Calculated properties

## AB-type thermal Ru ALD on Ru(10-15) (A = Ru(EtPh)(chd), B = NH3), doses: 10 Pa for 2 s then 100 Pa for 10 s, with 5 s purges, PhEt: ethylbenzene, chd: 1,3-cyclohexadiene
a mean-field microkinetic model on rev-vdW-DF2 (worse than guessing on published processes) results
remark: this model missed its lab check; every site acts as a step edge in the model; the precursor already loosens a ligand as it lands; the model has no sink for the precursor's carbon, so any that stays limits growth; self-limited growth, with solid C favoured; growth that counts as self-limited may still rise with the dose
net growth per cycle (GPC) of Ru at 300 °C: 23 atoms/nm²
net growth per cycle (GPC) of Ru at 400 °C: 30 atoms/nm²